Calculated properties

Calculations on Ta4MoMn [P4/mmm] with r2SCAN yield a states at the Fermi level per eV per atom of its element (Ta 5d) of 0.43, a states at the Fermi level per eV per atom of its element (Mo 4d) of 0.60 and a states at the Fermi level per eV per atom of its element (Mn 3d) of 0.40.

With r2SCAN, we obtain for PrRhIn [P-62m] a resistivity times mean free path along worst axis of 24.1 ×10⁻¹⁶ Ω m².

Calculations on MgIn6Bi [C2/m] with r2SCAN yield a colour CIELAB (L*) of 91, a colour CIELAB (a*) of 0.00, a colour CIELAB (b*) of 0.00 and a colour CIELAB (C*) of 1.

Calculations on La2Y2Co [C2/m] with r2SCAN yield an elastic constant (C11) of 55.7 GPa, an elastic constant (C12) of 27.0 GPa, an elastic constant (C13) of 11.9 GPa, an elastic constant (C22) of 55.6 GPa, an elastic constant (C23) of 30.7 GPa and an elastic constant (C33) of 47.3 GPa.

Calculations on La3Pt4As2 [C2/m] with r2SCAN yield a permittivity at 633 nm (ε1) of 2.2 and a permittivity at 633 nm (ε2) of 17.

With r2SCAN, we obtain for BaTiV2O8 [C2/m] an electron density of states mass of 1.6 m_e, an effective density of conduction states at 300 K of 4.9e+19 per cm³, a distance to the next conduction band of 0.41 eV, a hole mass of 2.9 m_e, a hole density of states mass of 4.7 m_e and an effective density of valence states at 300 K of 2.5e+20 per cm³.

Calculations on Ba2ScIrO6 [Fm-3m] with r2SCAN yield a bulk modulus of 164 GPa.

With r2SCAN, we obtain for LaRh3Sn2 [P6/mmm] a field gradient Vzz (La) of 7.59 ×10²¹ V/m², a field gradient's asymmetry (La) of 0.00, a quadrupole coupling size (La) of 37.8 MHz, a highest NQR line (La) of 8.10 MHz, a field gradient Vzz (Rh) of 2.80 ×10²¹ V/m² and a field gradient's asymmetry (Rh) of 0.07.

Calculations on CaZn3V4O12 [P-1] with r2SCAN+U yield an electron mass (at 26° from the normal to the ab plane) of 2.6 m_e, an electron mass (at 18° from [1−1−1]) of 3.4 m_e and an electron mass (at 11° from [11−1]) of 7.5 m_e.

As measured, TlNiF3 (P63/mmc) has a saturation moment per atom of 0.084 μB (6H, 77 K). Calculations on hexagonal TlNiF3 [P63/mmc] with r2SCAN+U yield a magnetisation of 0.11 T.

With r2SCAN, we obtain for HfTi2Ni3PdAs4 [Pm] a field gradient Vzz (Hf) of -7.72 ×10²¹ V/m², a field gradient's asymmetry (Hf) of 0.36, a quadrupole coupling size (Hf) of 629 MHz and a highest NQR line (Hf) of 133 MHz.

With r2SCAN, we obtain for Ta2V3Rh [P63/mmc] a mean interband ε2 from 800 to 2500 nm of 49.

Calculations on RbKTcCl6 [P-31c] with r2SCAN+rVV10 yield an electron mass (in the ab plane) of 27 m_e and an electron mass (along c) of 31 m_e.

With HSE06, we obtain for C4H6ClLiO6 [P-1] a calculated band gap of 7.08 eV.

With r2SCAN, we obtain for HfTa4Mo [C2/m] an electrons per atom (filled shells, Hf 5d) of 3.1, a band centre from the Fermi level (filled shells, Hf 5d) of -1.75 eV, an electrons per atom (filled shells, Ta 5d) of 4.0, a band centre from the Fermi level (filled shells, Ta 5d) of -1.86 eV, an electrons per atom (filled shells, Mo 4d) of 5.4 and a band centre from the Fermi level (filled shells, Mo 4d) of -2.01 eV.

Calculations on TiNbNi [Fmmm] with r2SCAN (remark: metallic, and in good metals electrons carry most of the heat) yield an electronic thermal conductivity by Wiedemann Franz at 300 K of 11 W/(m K), a bulk over shear modulus of 3.04, a longitudinal sound speed of 5.91 km/s, a transverse sound speed of 2.83 km/s, a mean sound speed of 3.18 km/s, a Debye temperature of 383 K and a minimum lattice thermal conductivity of 1.1 W/(m K).